DFT results

Q: What does PBE+D3 give for the V_Se^{0} defect (site 5 of 5) in TeSe5 (P1) (30-atom simulation cell, Te-rich chemical potentials)?
A: The defect formation enthalpy ΔH_f is 1.17 eV.